Simulation summary

YPdAg4 in F-43m
functional: BLYP
formation energy: -0.25 eV per atom

Cd₂ZnSeS₂ in Cmc2₁
functional: HSE06
formation energy: -0.83 eV per atom

V₃Te in Pm-3m
functional: MS0
formation energy: -0.13 eV per atom

CsKAsF₆ in P3m1
functional: MS-PBEl
formation energy: -2.32 eV per atom

Cd₃PbSe₄ in R3m
functional: r2SCAN
formation energy: -0.67 eV per atom

WRuCoCu in Pmmm
functional: MS-B86bl
remark: doubtful: it includes the strain energy of another functional's geometry
formation energy: 0.15 eV per atom

TaB₄ in P6₃/mmc
functional: TM
formation energy: -0.27 eV per atom

Ru₃CuAl₄ in P4/mmm
functional: r2SCAN
formation energy: -0.67 eV per atom

BaLaCuSe₃ in Cmcm
functional: PBEsol
formation energy: -1.62 eV per atom

SrPdGa in P-6m2
functional: SevenNet-l3i5 (machine-learned potential)
formation energy: -0.67 eV per atom

Rb₂AgBr₃Cl in Amm2
functional: MS-B86bl
remark: doubtful: it includes the strain energy of another functional's geometry
formation energy: -1.16 eV per atom

B3AlPSb3 in R3m
functional: HSE06
formation energy: 0.32 eV per atom